Computed values

At the DFT-r2SCAN level, interstitial H in amorphous In-Si-Zn oxide (In:Si:Zn = 3:1:2) (mean over O sites bonded to 1 Si + 2 Zn) (remark: a learned potential made the glass; not checked against measurements) shows an energy offset from the mean O site, q = +1 of 0.10 eV.
At the DFT-r2SCAN level, hydrogen interstitial defect in amorphous In-Ga-Sn oxide of metal composition In:Ga:Sn = 4:1:1 (average of O sites with first-shell composition In2Sn2) (remark: a learned potential made the glass; not checked against measurements) shows an energy offset from the mean O site, q = +1 of 0.30 eV.